{"compound": "Ti3Ta3Pt2", "space_group": "R32", "method": "r²SCAN", "first-neighbor distance r(Ti–Ta) [Å]": 2.54, "first-neighbor distance r(Ta–Pt) [Å]": 2.83}
{"compound": "La2Co5Zn12", "space_group": "R-3m", "method": "r²SCAN", "d_NN(Zn–Zn) [Å]": 2.50, "first-neighbor distance r(Co–Zn) [Å]": 2.51, "d_NN(Co–Co) [Å]": 2.58, "first-neighbor distance r(La–Co) [Å]": 3.00}
{"compound": "Ba2SbCl", "space_group": "Pnma", "method": "r²SCAN+rVV10", "first-neighbor distance r(Ba–Cl) [Å]": 3.19, "first-neighbor distance r(Ba–Sb) [Å]": 3.49}
{"compound": "La4FeCl5", "space_group": "C2/m", "method": "r²SCAN+rVV10", "first-neighbor distance r(La–Fe) [Å]": 2.37, "first-neighbor distance r(La–Cl) [Å]": 2.90}
{"compound": "La3(SeO3)4F", "space_group": "P63mc", "method": "r²SCAN", "first-neighbor distance r(Se–O) [Å]": 1.70, "first-neighbor distance r(La–F) [Å]": 2.45}
{"compound": "Pu2CS", "space_group": "R-3m", "method": "r²SCAN", "first-neighbor distance r(Pu–C) [Å]": 2.54, "first-neighbor distance r(Pu–S) [Å]": 2.84}
{"compound": "MoPd6Pt", "space_group": "Amm2", "method": "r²SCAN", "first-neighbor distance r(Mo–Pt) [Å]": 2.71, "first-neighbor distance r(Pd–Pt) [Å]": 2.72, "d_NN(Pd–Pd) [Å]": 2.73}
{"compound": "RaPbZrTiO6", "space_group": "P4mm", "method": "r²SCAN", "first-neighbor distance r(Ti–O) [Å]": 1.78, "first-neighbor distance r(Zr–O) [Å]": 1.97, "first-neighbor distance r(Pb–O) [Å]": 2.55, "first-neighbor distance r(Ra–O) [Å]": 2.81}